DFT results

Task: estimate the r2SCAN result for an extra Ni atom in amorphous GeO2 (charge 0, mean over cells) (remark: not checked against measurements; a learned potential made the glass; charge or spin leaves the guest in some cells; an electronic state is unsure).
Answer: barrier to migrate 10 Å from its lowest site 2.39 eV

Task: estimate the r²SCAN + harmonic transition-state theory result for Ar diffusing interstitially in Al3Ti (I4/mmm) (resting configuration: Ar substituting for Al, displaced Al atom pushed off its site, maximum-diffusivity direction within the (001) plane, P_Ar = 1 bar, dilute solution assumed, no compound formed) (remark: not checked against measurements; the lowest interstitial has a host atom off its site, which may take a high barrier to reach; in the undisturbed crystal it would dissolve less, bind to vacancies much more strongly and perhaps move faster; one saddle of the network is mostly a move of host atoms, with an assumed prefactor; reaching this path from the most stable site may cost more).
Answer: log10 of the permeability in atoms/(m s) (100 °C) -116.9, log10 of the permeability in atoms/(m s) (400 °C) -57.8 and log10 of the permeability in atoms/(m s) (800 °C) -30.3

Task: estimate the LDA result for CaTiO3 (perovskite, 8 f.u.) with In-for-Ti substitution (×1) and interstitial H (×1) (lowest-energy configuration found, zero stress, space group P1, pseudocubic axes with a ≤ b ≤ c) (remark: the same calculation in PBEsol on the r2SCAN+rVV10 structure missed its lab check).
Answer: optical permittivity along a 5.73, optical permittivity along b 5.60 and optical permittivity along c 5.66

Q: What does r²SCAN+rVV10//rev-vdW-DF2 give for the reaction ScBr3* → ScBr2* + Br* on Al/Sc-terminated Al3Sc(111) precovered with 3.4 CH3CH(CH2)CH3 per nm² (1.16 nm² cell) (remark: the same calculation in rev-vdW-DF2 missed its lab check on clean surfaces' barriers; the layer rearranges into a higher form than its reference, and a lower one may exist; the barrier may be too high, as the path starts above the reactants' lowest state; the saddle has no imaginary mode on a rigid slab)?
A: The activation barrier from the adsorbed reactant is 0.60 eV.

Task: estimate the r²SCAN+rVV10 result for the etch step (*O)2SiF2 + ClF3(g) → (*O)SiF3 + *OClF2 (ClF3 breaking the Si-O back bond; once the site has reacted with 1 HF) on amorphous SiO2 surface with a coverage of 4.1 OH/nm² (reacting Si: initial d(Si-F) = 1.57, 1.58 Å, d(Si-O) = 1.60, 1.61 Å, 1.61 Å bond broken, 1.45 nm² supercell) (remark: this method missed its lab check on barriers; a higher saddle may lie on the way; a lower path may exist; one patch of a glass that a learned potential made; one site of one small amorphous model; the surface is metastable, as it has a lower form).
Answer: activation barrier (from the adsorbed state) 0.64 eV, transition-state energy (relative to the separated reactants) -0.10 eV, reverse barrier 0.61 eV and overall barrier (largest rise from any state to a later one) 0.64 eV

Q: What does ωB97M-V/SMD//B3LYP-D4 with 12 explicit outer waters give for the aqueous half-reaction [CuF3(H2O)3] + e⁻ ⇌ [CuF3(H2O)3]⁻ (remark: the method's mean absolute error on like measurements is 0.19 V)?
A: The standard reduction potential vs SHE is 2.84 V.

Task: estimate the ωB97X-D3(BJ) result for the gas-phase protolysis MoO2(acac)2 + H2O2 → MoO2(acac)(OOH) + Hacac (Hacac: acetylacetone (enol), acac: acetylacetonate).
Answer: reaction entropy at 298 K and 1 bar 28.6 J/(mol K) and zero-point contribution to the reaction enthalpy 2.8 kJ/mol

Task: estimate the PBEsol on HSE06 geometries result for C on the O site paired with Zr on the Hf site in HfO2 (Pca21) (charge -1, spin 1/2, on the O site with 4 Hf at a mean 2.18 Å, about C1 symmetry, nucleus: O with 3 Hf at 2.02 to 2.16 Å, 2.84 Å from the atom with the most spin) (remark: this charge is never the stable one; the electron may be partly the host's own).
Answer: isotropic ¹⁷O hyperfine coupling a -5.51 MHz, axial ¹⁷O hyperfine coupling b (A∥ = a + 2b) -3.28 MHz, quadrupole coupling eQVzz/h of ¹⁷O 1.44 MHz and net spin on the atom (in its Voronoi cell) 0.020 electrons